PBEsol on r²SCAN geometries predicts that the model's 39 N atoms bonded to six Ti in the electrode in a stack of amorphous ZrO2 between TiN(001) electrodes (remark: atoms' shifts narrowly missed their lab check; one small model of the interface; the stack has a lower, rebuilt form) has a mean ΔEB(N 1s) (initial state, relative to the electrode-interior mean) of 0.06 eV, a lowest initial-state N 1s chemical shift referenced to the mean peak position inside the electrode of -0.06 eV and a highest N 1s binding energy shift in the initial-state approximation, relative to the average binding energy in the electrode interior of 0.17 eV.